Simulation summary

Within r2SCAN+rVV10, CdSiP2 in I-42d is found to have a magnetic moment of 0.00 μ_B/atom. ordered Mg0.8Zn0.2Se in R3m was studied in HSE06+D3, where its magnetic moment equals 0.00 μ_B/atom. Within r²SCAN, Ba4Sc3O10 in I4/mmm (remark: the magnetic order is undecided) is found to have a magnetic moment of 0.18 μ_B/atom. Mn2Sn3O8 in P63mc was studied in HSE06, where its magnetic moment equals 0.00 μ_B/atom. Within r²SCAN, Ga3SiCN3 in Pmn21 is found to have a magnetic moment of 0.00 μ_B/atom. Within r2SCAN+U, karrooite (MgTi2O5) in Cmcm is found to have a magnetic moment of 0.00 μ_B/atom. Y2Fe2Cl in P63/mmc was studied in r²SCAN (remark: the magnetic order is undecided), where its magnetic moment equals 0.38 μ_B/atom. Within r2SCAN0, MgZrO3 in R3c is found to have a magnetic moment of 0.00 μ_B/atom. CaZnO2 in Pnma was studied in r2SCANh, where its magnetic moment equals 0.00 μ_B/atom. Within r²SCAN, stannite Ag2CdGeSe4 is found to have a magnetic moment of 0.00 μ_B/atom. Within r²SCAN, MgBeTe2 in I-42d is found to have a magnetic moment of 0.00 μ_B/atom. Within r2SCAN+rVV10, CsPOS2 in Immm is found to have a magnetic moment of 0.00 μ_B/atom.